Formula  Space group  Functional  Remark  Result
Nb₂SeS₂  C2/c  r2SCAN+rVV10  -  ρ_calc 5.72 g/cm^3; signed distance to the hull of all other phases (positive above) 8 meV atom⁻¹; cohesive energy 5.73 eV per atom
TiAuP  C2/m  r2SCAN+rVV10  -  total magnetic moment per atom 0.0 μB per atom
Ba₇Gd₃Y₃PtTe₁₂  R3  r²SCAN  the magnetic order is undecided  maximum local magnetic moment 7.09 μB; magnetization 0.08 T; spin polarization ratio at the Fermi energy (absolute value) 41 %; E(lowest non-FM order) − E(FM) -15.2 meV per magnetic atom
Co₃SiC  Cmcm  GGA-PBEsol  -  heat of formation -0.2 eV per atom
Ti₄B₂N  P2₁  r²SCAN  -  compression modulus 209 GPa
HfMoO₄  P-1  r2SCAN+U  -  heat of formation -2.9 eV per atom
La₂CuGaO₆  R32  r2SCAN+U  -  volume per atom 12 A^3/atom
CuCoB₂O₅  C2/c  r2SCAN+U  -  maximum local magnetic moment 2.60 μB; magnetization 0.00 T; E(lowest non-FM order) − E(FM) -7 meV per magnetic atom